NbSn2 (space group Fddd) / DFT (r2SCAN) / shear elastic modulus 49 GPa / tensile modulus 128 GPa
Ir2ZnSi (space group P4/mmm) / DFT (r2SCAN) / shear elastic modulus 97 GPa / tensile modulus 255 GPa
BeSiSb2 (space group I-42d) / r²SCAN+rVV10 / shear elastic modulus 45 GPa / tensile modulus 109 GPa
monoclinic rubidium tantalate (space group C2/m) / DFT (r2SCAN) / shear elastic modulus 29 GPa / tensile modulus 78 GPa
Mg3ZnTe4 (space group P-43m) / DFT (r2SCAN) / shear elastic modulus 16 GPa / tensile modulus 41 GPa
MnFeAl4 (space group P4/mmm) / DFT (r2SCAN) / shear elastic modulus 91 GPa / tensile modulus 215 GPa
GaGeSe (space group R-3m) / r²SCAN+rVV10 / shear elastic modulus 24 GPa / tensile modulus 60 GPa
Li2Mg2Ga (space group Cmcm) / DFT (r2SCAN) / shear elastic modulus 27 GPa / tensile modulus 64 GPa
Bi4Se3S3 (space group R3m) / r²SCAN+rVV10 / shear elastic modulus 21 GPa / tensile modulus 53 GPa
cesium aluminate (space group Fd-3m) / DFT (r2SCAN) / shear elastic modulus 53 GPa / tensile modulus 135 GPa
ZrCuGe2 (space group P4/nmm) / DFT (r2SCAN) / shear elastic modulus 79 GPa / tensile modulus 196 GPa
ScHf6N8 (space group Fm-3m) / DFT (r2SCAN) / shear elastic modulus 186 GPa / tensile modulus 449 GPa
Fe3Pd4 (space group I4/mmm) / DFT (r2SCAN) / shear elastic modulus 68 GPa / tensile modulus 181 GPa
PrRh2Ge2 (space group I4/mmm) / DFT (r2SCAN) / shear elastic modulus 72 GPa / tensile modulus 182 GPa
Ti2CuGa (space group Fm-3m) / DFT (r2SCAN) / shear elastic modulus 53 GPa / tensile modulus 140 GPa
calcium tungsten oxide (space group I41/a) / DFT (r2SCAN) / shear elastic modulus 38 GPa / tensile modulus 100 GPa; vs measured: shear modulus 37.18 GPa (tetragonal, 295 K, Hill average of measured adiabatic single-crystal elastic constants), Young's modulus 96 GPa